PBEsol run on Co1 Ga2 Ru1 [#123] finished: lowest optical phonon frequency at Γ (imaginary shown as negative) = 105.2 cm-1, phonon resistivity ρph perpendicular to c at T = 300 K = 5.580 uOhm cm, c-axis ρe-ph at 300 K = 6.717 uOhm cm, electron-phonon coupling constant λ = 0.127, electron mean free path λ (300 K) = 19.61 nm